Computed values

crystal, symmetry, case, functional, quadrupole coupling eQVzz/h of ²⁷Al [MHz], net spin on the atom (in its Voronoi cell) [electrons]
wurtzite AlN, P63mc, "Zr on Al's site next to a vacancy of N, charge 0, spin 1, about Cs symmetry, nucleus: Al with 3 N at 1.90 to 1.92 Å, 2.93 Å from the atom with the most spin, mean of 2 alike", r2SCAN on HSE06 geometries, 3.54, 0.197